| Compound | Symmetry | System | Functional | Remark | E_f [eV atom⁻¹] | experiment |
|---|---|---|---|---|---|---|
| HfNbPt₂Se₈ | C2/m | - | r²SCAN+SOC | doubtful: it includes the strain energy of another functional's geometry | -0.82 | - |
| BiSbSe3 | P21/m | - | PET-MAD-S 1.6 (machine-learned potential) | - | -0.33 | - |
| GeNiSiZr₂ | C2/m | - | DFT-r2SCAN | - | -0.92 | - |
| F₄SrZn | Cmcm | - | DFT-PBEsol | - | -3.07 | - |
| Cu₂In₄LuY | Amm2 | - | DFT-PBEsol | - | -0.36 | - |
| Cr₃MnO₈ | Cm | - | DFT-HSE06 | doubtful: it includes the strain energy of another functional's geometry | -1.71 | - |
| C2H6N10S2 | P-1 | - | rVV10 | - | 0.17 | - |
| Au₂BaS₃SeSi | C2 | C2 chemical order, 40% hetero-pairs | BEEF-vdW | doubtful: it includes the strain energy of another functional's geometry | -0.89 | - |
| Cd₂S₅Te₃Zn₆ | P3m1 | - | PET-MAD-S 1.6 (machine-learned potential) | - | -0.74 | - |
| CsGa₆ | Pm3̄m | - | SevenNet-l3i5 (machine-learned potential) | - | 0.02 | - |
| CeFN | R3̄m | - | r²SCAN+D3(BJ) | - | -2.85 | - |
| S₇Ta₄Te | R3m | - | MS1 | doubtful: it includes the strain energy of another functional's geometry | -0.92 | - |
| GaIn₂P₃ | Immm | - | DFT-PBEsol | - | -0.01 | - |
| F₂HNa | R3̄m | - | SevenNet-0 (machine-learned potential) | - | -2.25 | formation enthalpy -2.35 eV/atom (298 K) |
| Heusler AlNi₂V | - | - | MS2 | - | -0.38 | - |
| GeP₃Zr₂ | P4̄m2 | - | DFT-HSE06 | doubtful: it includes the strain energy of another functional's geometry | -0.99 | - |
| Mo₄Nb₃W₂ | P3̄m1 | - | SCAN | doubtful: it includes the strain energy of another functional's geometry | -0.11 | - |
| GaInPSb | P4̄m2 | - | WC | - | -0.13 | - |
| AsPd₅ | C2/m | - | DFT-r2SCAN | - | -0.28 | - |
| Ge₂LaZn | P2₁/m | - | optB88-vdW | doubtful: it includes the strain energy of another functional's geometry | -0.51 | - |
| Ga₃PtY₄ | Imm2 | - | DFT-r2SCAN | - | -0.91 | - |
| Ag₄AlSc₅ | P4/mmm | - | r²SCAN+D3(BJ) | - | -0.33 | - |
| Sr2Ca2AsBiO | I4mm | - | SevenNet-0+D3(BJ) (machine-learned potential) | - | -1.71 | - |
| HfPtS₆Zr | P3m1 | - | r²SCAN+D3(BJ) | - | -1.42 | - |
| Co₂FeGa₂Ir₂Zn | Imma | - | DFT-HSE06 | doubtful: it includes the strain energy of another functional's geometry | -0.42 | - |
| BeZnO2 | I-42d | - | DFT (LDA) | - | -2.37 | - |
| VCuCd2 | P4/mmm | - | DFT (LDA) | - | 0.28 | - |
| GeHf₃Ru₃Si₂ | P6̄2m | - | DFT-PBEsol | - | -0.88 | - |
| Fe6Co2MnNi | I4mm | I4mm order with 71% unlike pairs | PET-OMat-S (machine-learned potential) | - | 0.02 | - |
| zircon-type CrLuO₄ | - | spin-polarized, FM | DFT-r2SCAN | - | -2.77 | - |
| AsGa₄N₂Sb | P3m1 | - | LAK | - | -0.13 | - |
| LaPd6Sb | P4/mmm | - | DFT-r2SCAN | - | -0.58 | - |